- the gas-phase reaction HfCl3(OtBu) → HfCl3(OH) + Me2C=CH2: ωB97M-V//PBE0-D3(BJ) in PySCF (remark: not checked against measurements) heat of reaction at 298 K (ΔH, negative if exothermic) 81.2 kJ mol⁻¹
- a-Al2O3 with an OH site density of 7.2 sites/nm², reaction O-H* + SiPh(OMe)3 → O-SiPh(OMe)2* + MeOH (SiPh(OMe)3 = trimethoxy(phenyl)silane), 2.22 nm² cell: HSE06-D3(BJ)//r2SCAN+rVV10 (remark: not checked against measurements; one patch of a glass that a learned potential made; the slab has a lower form) final-state energy with products adsorbed, relative to reactants at infinite separation -1.75 eV, reaction energy from the separated reactants to the separated products -0.96 eV, product desorption energy 0.79 eV
- a-HfO2 with an OH site density of 6.7 sites/nm², reaction O-[C3H9Si]* + HfCp(NMe2)3 → O-Hf(C5H5)(NMe2)2* + [C3H9Si]NMe2 (HfCp(NMe2)3 = (cyclopentadienyl)tris(dimethylamido)hafnium) at a full inhibitor layer of (dimethylamino)trimethylsilane (bound by SiMe3(NMe2) + H* → SiC3H9* + C2H7N; 2.5 per nm²), less one molecule per cell,, 1.19 nm² cell: rev-vdW-DF2//r2SCAN+rVV10 (remark: not checked against measurements; from a constrained structure, not a true saddle; one patch of a glass that a learned potential made; the true top may be higher) E_TS relative to the separated reactants 1.15 eV, surface reaction barrier starting from the adsorbed state 2.11 eV
- zincite (ZnO), Se-for-O substitution (SeO), charge +1, spin 1/2, about C1 symmetry, nucleus: Zn with 3 O at 1.92 to 1.93 Å and 1 Se at 2.49 Å, 2.49 Å from the atom with the most spin: DD-PBE0 on HSE06 geometries ⁶⁷Zn quadrupolar coupling constant C_Q 47.6 MHz, net unpaired spin inside the atomic Voronoi polyhedron 0.060 electrons